First-principles data

Co [No. 194], (10-10)-oriented surface, unreconstructed, terrace ending in a close pair of planes by RPBE on rescaled PBEsol geometries (remark: not checked against measurements) → surface formation energy 2.00 J/m^2; vs expt.: Co (phase not stated): mean surface energy 2.282 J/m² (high temperature, printed temperature unit doubtful)
a free-standing (211) film of 5 cation layers cut from antipolar orthorhombic (Pbca) HfO2, indexed on a 10.0 × 5.2 × 5.0 Å cell, with 4 × (O replaced by 2 F) on each face per 89 Å² cell by r2SCAN+rVV10 (remark: not checked against measurements) → surface formation energy (mean of both faces, relative to the crystal and free HF and H2O at 0 K) 0.00 J/m^2, ΔE vs. bulk m-phase (P21/c) and free HF and H2O at 0 K 24.1 meV per cation, energy of the parent bulk crystal relative to the bulk monoclinic (P21/c) phase 24.0 meV per cation, substitution energy per O replaced with 2 F, relative to the clean slab, with HF as reactant and H2O as by-product (negative if exothermic) -2.287 eV, absolute vacuum-level difference between the two surfaces 0.00 eV, ionization potential change ΔI compared with the bare slab (bulk valence band top to vacuum level, both faces averaged) 0.77 eV
isolated slab with 6 metal-atom layers built from bulk non-polar Pbcn ZrO2 in the (010) orientation, indexed on a 5.0 × 5.6 × 5.2 Å cell, with 1 H2O taken up on each face per 26 Å² cell by one-shot HSE06 on r2SCAN+rVV10 orbitals and geometries (remark: the same calculation in r2SCAN+rVV10 missed its lab check; the Pbcn crystal isn't quite a minimum; it may have no barrier to the lower form; only metastable) → surface formation energy (mean of both faces, relative to the crystal and free H2O at 0 K) 0.51 J/m^2
unsupported (100) nanosheet comprising 5 cationic layers of t-Hf0.5Zr0.5O2 (P42/nmc), indexed on a 3.6 × 3.6 × 5.2 Å cell, Hf and Zr in alternate planes, bare by r2SCAN on r2SCAN+rVV10 geometries (remark: not checked against measurements; it may have no barrier to the lower form; only metastable) → surface formation energy (mean of both faces) 1.66 J/m^2, ΔE vs. bulk monoclinic (P21/c) 880.9 meV per cation, absolute vacuum-level difference between the two surfaces 0.00 eV